Crystal & System & Method & Remark & Result \\
\hline
methylated a-SiO2 slab modeling SiOCH, bearing 2.8 Si-CH3 groups and 1.4 OH groups per nm² & reaction OH* + ethanedithiol → C2H5S2* + H2O (ethanedithiol = 1,2-ethanedithiol), supercell area 1.45 nm², p_gas = 10 Pa & transition-state theory on ωB97M-V//r²SCAN+rVV10 & r2SCAN+rVV10 missed its lab check on sticking probabilities; a lower path may exist; one patch of a glass that a learned potential made; the slab may have a lower form; with estimated vibrations & log10 of the net rate per site in s⁻¹ at 150 °C, ignoring competing reactions -13.6; log10 of the net rate per site in s⁻¹ at 250 °C, ignoring competing reactions -11.1; log10 of the net rate per site in s⁻¹ at 350 °C, ignoring competing reactions -9.4; log10 of the net rate per site in s⁻¹ at 450 °C, ignoring competing reactions -8.1 \\
bare Ru(0001) & reaction Ru(chd)(CO)3 → Ru(chd)(CO)2* + CO* (Ru(chd)(CO)3 = tricarbonyl(1,3-cyclohexadiene)ruthenium) at a full inhibitor layer of butylphosphonic acid (bound by BuPO3H2 → PC4H10O3* + ½ H2; 5.7 per nm²), 1.57 nm² cell, gas at 10 Pa & transition-state theory on rev-vdW-DF2//r²SCAN+rVV10 & not checked against measurements; a surface atom is drawn up, over an unknown barrier; from a constrained structure, not a true saddle; other bonds change too; the final products' energy is unknown; the reference layer relaxed to a lower form; the top may be a constrained point on the way into the layer; with estimated vibrations & log10 of the net rate per site in s⁻¹ at 150 °C, ignoring competing reactions -72.4; log10 of the net rate per site in s⁻¹ at 250 °C, ignoring competing reactions -59.3; log10 of the net rate per site in s⁻¹ at 350 °C, ignoring competing reactions -50.4 \\
amorphous Ta2O5 with 4.7 OH per 100 Å² of surface & reaction O-H* + MoO2Cl2 → O-MoOCl2(OH)* at a full inhibitor layer of trimethoxy(propyl)silane (bound by Si(nPr)(OMe)3 + H* → SiC5H13O2* + CH4O; 1.6 per nm²), supercell area 1.27 nm², p_gas = 10 Pa & transition-state theory on optB88-vdW//r²SCAN+rVV10 & not checked against measurements; one patch of a glass that a learned potential made; the product can fall back, so it assumes a further step that takes 1 s; the slab has a lower form; with estimated vibrations & log10 of the net rate per site in s⁻¹ at 250 °C, ignoring competing reactions -5.0; log10 of the net rate per site in s⁻¹ at 400 °C, ignoring competing reactions -6.9; log10 of the net rate per site in s⁻¹ at 550 °C, ignoring competing reactions -8.2 \\
W (110), bare & reaction [C2H3O2]* + Zr(NMe2)4 → NMe2* + [C2H3O2]Zr(NMe2)3* (Zr(NMe2)4 = tetrakis(dimethylamido)zirconium) at a full inhibitor layer of acetic acid (bound by AcOH → C2H3O2* + ½ H2; 7.4 per nm²), less one molecule per cell,, supercell area 1.48 nm², p_gas = 10 Pa & transition-state theory on rev-vdW-DF2//r²SCAN+rVV10 & not checked against measurements; from a constrained structure, not a true saddle; the final products' energy is unknown; with estimated vibrations & log10 of the net rate per site in s⁻¹ at 150 °C, ignoring competing reactions -63.9; log10 of the net rate per site in s⁻¹ at 250 °C, ignoring competing reactions -53.0; log10 of the net rate per site in s⁻¹ at 350 °C, ignoring competing reactions -45.6 \\
Cu (111), bare & reaction [C5H7N2]* + Ru(tmm)(CO)3 → [C5H7N2]Ru(tmm)(CO)2* + CO (Ru(tmm)(CO)3 = tricarbonyl(trimethylenemethane)ruthenium) at a full inhibitor layer of 1,3-dimethylimidazol-2-ylidene (bound by IMe → C5H7N2* + ½ H2; 3.4 per nm²), less one molecule per cell,, supercell area 1.48 nm², p_gas = 10 Pa & transition-state theory on optB88-vdW//r²SCAN+rVV10 & not checked against measurements; from a constrained structure, not a true saddle; the final products' energy is unknown; with estimated vibrations & log10 of the net rate per site in s⁻¹ at 150 °C, ignoring competing reactions -32.2; log10 of the net rate per site in s⁻¹ at 250 °C, ignoring competing reactions -26.2; log10 of the net rate per site in s⁻¹ at 350 °C, ignoring competing reactions -22.1 \\
a-WO3 with 4.1 OH/nm² (W native oxide model) & reaction O-H* + Hf(OtBu)4 → O-Hf(OtBu)3* + tBuOH (Hf(OtBu)4 = tetrakis(tert-butoxo)hafnium), supercell area 1.46 nm², p_gas = 10 Pa & transition-state theory on rev-vdW-DF2//r²SCAN+rVV10 & this method missed its lab check on sticking probabilities; an upper limit; no saddle was found; one patch of a glass that a learned potential made & log10 of the net rate per site in s⁻¹ at 150 °C, ignoring competing reactions 4.1; log10 of the net rate per site in s⁻¹ at 250 °C, ignoring competing reactions 4.0; log10 of the net rate per site in s⁻¹ at 350 °C, ignoring competing reactions 4.0; log10 of the net rate per site in s⁻¹ at 450 °C, ignoring competing reactions 3.9 \\
amorphous HfO2 with 6.7 OH per 100 Å² of surface & reaction O-H* + Hf(MeCp)2Me(OMe) → O-Hf(MeCp)2(OMe)* + CH4 (Hf(MeCp)2Me(OMe) = methoxo(methyl)bis(methylcyclopentadienyl)hafnium), supercell area 1.19 nm², p_gas = 10 Pa & transition-state theory on r²SCAN+rVV10 & this method missed its lab check on sticking probabilities; a lower path may exist; one patch of a glass that a learned potential made; with estimated vibrations & log10 of the net rate per site in s⁻¹ at 150 °C, ignoring competing reactions 0.6; log10 of the net rate per site in s⁻¹ at 250 °C, ignoring competing reactions 1.3; log10 of the net rate per site in s⁻¹ at 350 °C, ignoring competing reactions 0.4; log10 of the net rate per site in s⁻¹ at 450 °C, ignoring competing reactions -0.3 \\
amorphous InGaZnO4 with 6.9 OH per 100 Å² of surface & reaction O-H* + Ru(EtCp)2 → O-Ru(EtCp)* + EtCpH (Ru(EtCp)2 = bis(ethylcyclopentadienyl)ruthenium) at a full inhibitor layer of butanethiol (bound by BuSH + OH* → C4H9S* + H2O; 5.2 per nm²), supercell area 1.16 nm², p_gas = 10 Pa & transition-state theory on r²SCAN+rVV10 & not checked against measurements; from a constrained structure, not a true saddle; one patch of a glass that a learned potential made; the final products' energy is unknown; the slab has a lower form; with estimated vibrations & log10 of the net rate per site in s⁻¹ at 150 °C, ignoring competing reactions -67.3; log10 of the net rate per site in s⁻¹ at 250 °C, ignoring competing reactions -54.8; log10 of the net rate per site in s⁻¹ at 350 °C, ignoring competing reactions -46.2 \\
pristine (100) surface of TiN & reaction HfCl4 → HfCl3* + Cl* at a full inhibitor layer of 3-hexyne (bound by hexyne → C6H9* + ½ H2; 2.8 per nm²), less one molecule per cell,, supercell area 1.78 nm², p_gas = 10 Pa & transition-state theory on r²SCAN+rVV10 & not checked against measurements; its electronic state is in doubt; the product can fall back, so it assumes a further step that takes 1 s; with estimated vibrations & log10 of the net rate per site in s⁻¹ at 150 °C, ignoring competing reactions -9.1; log10 of the net rate per site in s⁻¹ at 250 °C, ignoring competing reactions -7.2; log10 of the net rate per site in s⁻¹ at 350 °C, ignoring competing reactions -5.8 \\
Mo (110), bare & reaction Et2S → C2H5S* + C2H5* (Et2S = diethyl sulfide), supercell area 1.12 nm², p_gas = 10 Pa & transition-state theory on rev-vdW-DF2//r²SCAN+rVV10 & this method missed its lab check on sticking probabilities; with estimated vibrations & log10 of the net rate per site in s⁻¹ at 150 °C, ignoring competing reactions 4.3; log10 of the net rate per site in s⁻¹ at 250 °C, ignoring competing reactions 4.4; log10 of the net rate per site in s⁻¹ at 350 °C, ignoring competing reactions 4.3; log10 of the net rate per site in s⁻¹ at 450 °C, ignoring competing reactions 4.3 \\
amorphous Al2O3 with 7.2 OH per nm², carrying the product of Ru(dmbd)(CO)3 → Ru(dmbd)(CO)2* + CO & reaction Ru(dmbd)(CO)2* + H2 → Ru(dmbd)(CO)2(H2) (which leaves the surface), 1.11 nm² cell, gas at 10 Pa & transition-state theory on ωB97M-V//r²SCAN+rVV10 & not checked against measurements; one patch of a glass that a learned potential made; the slab has a lower form & log10 of the net rate per site in s⁻¹ at 150 °C, ignoring competing reactions -3.7; log10 of the net rate per site in s⁻¹ at 250 °C, ignoring competing reactions -2.2; log10 of the net rate per site in s⁻¹ at 350 °C, ignoring competing reactions -1.2; log10 of the net rate per site in s⁻¹ at 450 °C, ignoring competing reactions -0.4 \\
a-Si3N4 with 4.3 NH2/nm² and 4.3 NH/nm² & reaction N-H* + MoF6 → N-MoF5* + HF at a full inhibitor layer of acetic acid (bound by AcOH + NH2* → C2H3O2* + NH3; 4.3 per nm²), less one molecule per cell,, supercell area 1.16 nm², p_gas = 10 Pa & transition-state theory on rev-vdW-DF2//r²SCAN+rVV10 & not checked against measurements; its edge-sharing tetrahedra may be unusually reactive; one patch of a glass that a learned potential made; the slab has a lower form; with estimated vibrations & log10 of the net rate per site in s⁻¹ at 250 °C, ignoring competing reactions -6.0; log10 of the net rate per site in s⁻¹ at 400 °C, ignoring competing reactions -4.7; log10 of the net rate per site in s⁻¹ at 550 °C, ignoring competing reactions -3.9 \\
amorphous TiO2 with 4.1 OH per nm², carrying the product of O-H* + Ru(PhEt)(Et-chd) → O-Ru(PhEt)(Et-chd·H)* & reaction Ru(PhEt)(Et-chd·H)* + H2 → RuH(PhEt)(Et-chd·H)* + H* (with that H on an atom that held the fragment), 1.46 nm² cell, gas at 10 Pa & transition-state theory on r²SCAN+rVV10 & not checked against measurements; a by-product's leaving isn't counted; a lower path may exist; a product has no bond to the surface, and might desorb; one patch of a glass that a learned potential made; other bonds change too; the precursor's own reaction is doubtful; the product can fall back, so it assumes a further step that takes 1 s; with estimated vibrations & log10 of the net rate per site in s⁻¹ at 150 °C, ignoring competing reactions -10.4; log10 of the net rate per site in s⁻¹ at 250 °C, ignoring competing reactions -8.7; log10 of the net rate per site in s⁻¹ at 350 °C, ignoring competing reactions -8.9; log10 of the net rate per site in s⁻¹ at 450 °C, ignoring competing reactions -9.1 \\